Calculations on SnGeSi10 (Pm) with RPBE (remark: doubtful: it includes the strain energy of another functional's geometry) yield a ΔE_mix vs. Pm GeSi5 and Pm SnSi5 of 4.495 meV/atom.